We ran SevenNet-0 (machine-learned potential) on AgBaO<sub>4</sub>P (space group No. 113) and found that its highest zone-centre vibration of the computed cell is 955.5 cm⁻¹ and its energy relative to the I-4 order is 53.03 meV/atom.
When HNaSe (space group No. 99) is calculated with PET-OMAD-S+D3(BJ) (machine-learned potential), the highest zone-centre vibration of the computed cell is 2278 cm⁻¹ and the energy relative to the P4/nmm structure is 64.75 meV/atom.
We ran MACE-MPA-0 (machine-learned potential) on SrLaVO4 (space group Cmcm) and found that its highest zone-centre vibration of the computed cell is 659.0 cm⁻¹ and its energy relative to the I4mm order is 18.78 meV/atom.
When IrO<sub>4</sub>Ti (space group No. 47) is calculated with SevenNet-l3i5 (machine-learned potential), the highest zone-centre vibration of the computed cell is 716.8 cm⁻¹ and the energy relative to the I41md order is -8.708 meV/atom.
When Cs2RbTaS2Se2 (space group P2) is calculated with PET-OMat-S (machine-learned potential), the highest zone-centre vibration of the computed cell is 425.0 cm⁻¹ and the energy relative to the Fmm2 order is -2.442 meV/atom.
We ran MACE-MPA-0 (machine-learned potential) on NaRuO3 (space group R-3c) (remark: not the ground state) and found that its highest zone-centre vibration of the computed cell is 696.7 cm⁻¹.
We ran PET-OMAD-S (machine-learned potential) on Ag<sub>2</sub>Ga<sub>2</sub>STe<sub>3</sub> (space group No. 6) (ordered, space group P1, 50% unlike pairs) and found that its highest zone-centre vibration of the computed cell is 364.5 cm⁻¹ and its energy relative to the C2 order is 96.69 meV/atom.
We ran MACE-MPA-0 (machine-learned potential) on BrMgO<sub>6</sub>Tl (space group No. 162) and found that its highest zone-centre vibration of the computed cell is 546.8 cm⁻¹ and its energy relative to the P312 order is 210.6 meV/atom.
We ran MACE-MPA-0+D3(BJ) (machine-learned potential) on AgS<sub>2</sub>Sb (space group No. 28) and found that its highest zone-centre vibration of the computed cell is 299.0 cm⁻¹.
We ran MACE-MPA-0 (machine-learned potential) on Br<sub>5</sub>CrLi<sub>2</sub> (space group No. 8) and found that its highest zone-centre vibration of the computed cell is 331.7 cm⁻¹.
We ran SevenNet-l3i5 (machine-learned potential) on CHfTa<sub>2</sub> (space group No. 63) and found that its highest zone-centre vibration of the computed cell is 692.3 cm⁻¹ and its energy relative to the Cmmm order with 67% unlike pairs is 140.4 meV/atom.
We ran PET-OMAD-S (machine-learned potential) on Ga<sub>2</sub>In<sub>2</sub>STe<sub>3</sub> (space group No. 63) and found that its highest zone-centre vibration of the computed cell is 318.0 cm⁻¹ and its energy relative to the Fmm2 order is -3.972 meV/atom.